Computed values

r2SCAN+rVV10 predicts that cubic HfO2(110) with an orthorhombic ThS2(011) overlayer has a work of separation (WoS) of 1.44 J/m^2, a minimum atom–atom distance between film and substrate of 2.21 Å and an interface dipole of 2.31 eV.
r2SCAN+rVV10 gives rhombohedral CaPtF6(11-20) with an orthorhombic FeSe2(010) overlayer a work of separation (WoS) of 0.860 J/m^2, a minimum atom–atom distance between film and substrate of 1.95 Å and an interface dipole of -1.83 eV.
r2SCAN+rVV10 predicts that P63/mmc SrAgP(10-12) on P42/mnm TiO2(101) has a work of separation (WoS) of 1.25 J/m^2, a minimum atom–atom distance between film and substrate of 2.29 Å and an interface dipole of -0.980 eV.
r2SCAN+rVV10 predicts that cubic GaSb(100) with a trigonal BaZnO2(01-12) overlayer has a work of separation (WoS) of 1.30 J/m^2, a minimum atom–atom distance between film and substrate of 1.90 Å and an interface dipole of -1.51 eV.
r2SCAN+rVV10 predicts that cubic CoSi(100) with an orthorhombic Zr3AlN(001) overlayer has a work of separation (WoS) of 3.53 J/m^2, a minimum atom–atom distance between film and substrate of 2.42 Å and a work function of Zr3AlN minus that of CoSi of -0.757 eV.
r2SCAN+rVV10 gives zinc-blende AlSb(110) with a trigonal SrMg2Sb2(10-11) overlayer a work of separation (WoS) of 0.384 J/m^2, a minimum atom–atom distance between film and substrate of 2.77 Å and an interface dipole of -1.18 eV.
r2SCAN+rVV10 predicts that rhombohedral MgTiO3(0001) with a rhombohedral Sb(0001) overlayer (remark: this method failed a lab check: work of separation) has a work of separation (WoS) of 0.365 J/m^2.
r2SCAN+rVV10 gives P-3m1 BaMg2Sb2(10-11) on Cmcm InI(010) a work of separation (WoS) of 0.444 J/m^2, a minimum atom–atom distance between film and substrate of 3.05 Å and an interface dipole of -0.213 eV.
r2SCAN+rVV10 gives fluorite CaF2(110) with a rhombohedral CuAlO2(01-12) overlayer a work of separation (WoS) of 0.709 J/m^2, a minimum atom–atom distance between film and substrate of 1.90 Å and an interface dipole of 2.03 eV.
r2SCAN+rVV10 gives Pnma Ni2Si(101) on P63/mmc MnAs(10-10) a work of separation (WoS) of 2.32 J/m^2, a minimum atom–atom distance between film and substrate of 2.24 Å and a work function of Ni2Si minus that of MnAs of 0.0587 eV.
r2SCAN+rVV10 gives h-YInO3(10-10) with a tetragonal InGaSb2(001) [zincblende (100)] overlayer a work of separation (WoS) of 1.21 J/m^2, a minimum atom–atom distance between film and substrate of 1.85 Å and an interface dipole of 1.02 eV.
r2SCAN+rVV10 predicts that cubic LaAlO3(110) with a cubic ZrIr3(110) overlayer (remark: this method failed a lab check: work of separation) has a work of separation (WoS) of 2.19 J/m^2.
r2SCAN+rVV10 gives Pnma NdScO3(100) on P4mm BaTiO3(110) a work of separation (WoS) of 2.83 J/m^2, a minimum atom–atom distance between film and substrate of 1.97 Å and an interface dipole of -0.0136 eV.
r2SCAN+rVV10 predicts that cubic SrS(100) with a fcc Ag(100) overlayer (remark: this method failed a lab check: work of separation) has a work of separation (WoS) of 0.757 J/m^2.
r2SCAN+rVV10 predicts that bilayer NbTe2I2 (remark: this method failed a lab check: work of separation) has a reversible work of separation per unit interface area of 0.239 J/m^2.
r2SCAN+rVV10 gives hexagonal Mg(10-10) with a cubic V3Si(100) overlayer, coincidence cell 4 a work of separation (WoS) of 2.36 J/m^2, a minimum atom–atom distance between film and substrate of 2.54 Å and a work function of V3Si minus that of Mg of 0.647 eV.
r2SCAN+rVV10 predicts that hexagonal KSnAs(10-10) with a zinc-blende BeTe(100) overlayer has a work of separation (WoS) of 0.715 J/m^2, a minimum atom–atom distance between film and substrate of 2.21 Å and an interface dipole of 1.99 eV.
r2SCAN+rVV10 gives tetragonal CuGaS2(110) with a rhombohedral KHoS2(10-11) overlayer a work of separation (WoS) of 0.384 J/m^2, a minimum atom–atom distance between film and substrate of 2.28 Å and an interface dipole of -1.39 eV.
r2SCAN+rVV10 predicts that double perovskite Ca3WO6(001) with a Heusler Co2MnGe(100) overlayer (remark: this method failed a lab check: work of separation) has a work of separation (WoS) of 1.57 J/m^2.
r2SCAN+rVV10 predicts that cubic FeRh(110) with a fcc Th(110) overlayer has a work of separation (WoS) of 3.11 J/m^2, a minimum atom–atom distance between film and substrate of 2.52 Å and a work function of Th minus that of FeRh of -1.71 eV.
r2SCAN+rVV10 gives hexagonal MgTe(10-10) with a L12 NbIr3(100) overlayer, coincidence cell 2 (remark: this method failed a lab check: work of separation) a work of separation (WoS) of 2.11 J/m^2.
r2SCAN+rVV10 predicts that R-3m Bi(0001) on Fm-3m LaN(100) (remark: this method failed a lab check: work of separation) has a work of separation (WoS) of 0.548 J/m^2.
r2SCAN+rVV10 predicts that F-43m ScAuSn(110) on F-43m ZnSe(110) has a work of separation (WoS) of 1.14 J/m^2, a minimum atom–atom distance between film and substrate of 2.48 Å and an interface dipole of -0.209 eV.
r2SCAN+rVV10 gives cubic CuCl(110) with a hexagonal BN(0001) overlayer a work of separation (WoS) of 0.224 J/m^2, a minimum atom–atom distance between film and substrate of 3.20 Å and an interface dipole of -0.102 eV.